DFT results

Formula	Space group	Theory	Result
erbium copper tin sulfide Er3CuSnS7	P6_3, No. 173	DFT-r2SCAN	number of electrons in occupied 3p states per S atom 4.7; VBM-referenced center of mass of the occupied S 3p partial DOS -2.73 eV
K9O2Br3F	P-3m1, No. 164	r2SCAN+rVV10	number of electrons in occupied 2p states per F atom 5.8; EF-referenced center of mass of the occupied F 2p partial DOS -7.16 eV
C12H11ClN4O2Pd	C2/m, No. 12	r2SCAN+rVV10	number of electrons in occupied 4d states per Pd atom 8.7; VBM-referenced center of mass of the occupied Pd 4d partial DOS -2.65 eV; number of electrons in occupied 2p states per C atom 2.5; VBM-referenced center of mass of the occupied C 2p partial DOS -5.67 eV; number of electrons in occupied 2p states per O atom 4.4; VBM-referenced center of mass of the occupied O 2p partial DOS -4.92 eV
RbAcCuO3	C2/m	r2SCAN+U	number of electrons in occupied 5f states per Ac atom 0.5; VBM-referenced center of mass of the occupied Ac 5f partial DOS -2.07 eV; number of electrons in occupied 2p states per O atom 4.9; VBM-referenced center of mass of the occupied O 2p partial DOS -1.99 eV
Rb3InV2O8	P-3m1	DFT-r2SCAN	number of electrons in occupied 3d states per V atom 3.0; VBM-referenced center of mass of the occupied V 3d partial DOS -2.71 eV; number of electrons in occupied 2p states per O atom 4.9; VBM-referenced center of mass of the occupied O 2p partial DOS -1.67 eV
Hf6GeSb2	P-62m, No. 189	DFT-r2SCAN	number of electrons in occupied 5d states per Hf atom 3.2; EF-referenced center of mass of the occupied Hf 5d partial DOS -2.35 eV; number of electrons in occupied 4s states per Ge atom 1.2; EF-referenced center of mass of the occupied Ge 4s partial DOS -9.94 eV; number of electrons in occupied 4p states per Ge atom 3.0; EF-referenced center of mass of the occupied Ge 4p partial DOS -3.82 eV
Sc8CAs3S3	R-3m, No. 166	DFT-r2SCAN	number of electrons in occupied 4p states per As atom 4.1; EF-referenced center of mass of the occupied As 4p partial DOS -3.26 eV; number of electrons in occupied 3p states per S atom 4.8; EF-referenced center of mass of the occupied S 3p partial DOS -5.30 eV
sodium thallium cerium chloride NaTlCeCl6	P-31c, No. 163	r2SCAN+rVV10	number of electrons in occupied 6s states per Tl atom 1.9; VBM-referenced center of mass of the occupied Tl 6s partial DOS -2.77 eV; number of electrons in occupied 6p states per Tl atom 0.7; number of electrons in occupied 5d states per Ce atom 2.0; number of electrons in occupied 4f states per Ce atom 1.0; VBM-referenced center of mass of the occupied Ce 4f partial DOS -1.52 eV
La3PSe6	Cmc2_1, No. 36	r2SCAN+rVV10	number of electrons in occupied 5d states per La atom 1.8; number of electrons in occupied 4f states per La atom 0.2; VBM-referenced center of mass of the occupied La 4f partial DOS -1.28 eV; number of electrons in occupied 3p states per P atom 2.9; number of electrons in occupied 4p states per Se atom 4.6; VBM-referenced center of mass of the occupied Se 4p partial DOS -2.12 eV
RhIr2	Immm	DFT-r2SCAN	number of electrons in occupied 4d states per Rh atom 8.2; EF-referenced center of mass of the occupied Rh 4d partial DOS -3.38 eV; number of electrons in occupied 5d states per Ir atom 7.8; EF-referenced center of mass of the occupied Ir 5d partial DOS -3.92 eV
Ca3Y2ScSe6	C2/m	DFT-r2SCAN	number of electrons in occupied 4d states per Y atom 2.2; number of electrons in occupied 3d states per Sc atom 1.9; EF-referenced center of mass of the occupied Sc 3d partial DOS -2.93 eV; number of electrons in occupied 4p states per Se atom 5.0; EF-referenced center of mass of the occupied Se 4p partial DOS -4.83 eV
Sc-Mg compound Sc3Mg7	C2/m, No. 12	DFT-r2SCAN	number of electrons in occupied 3d states per Sc atom 2.2; EF-referenced center of mass of the occupied Sc 3d partial DOS -0.95 eV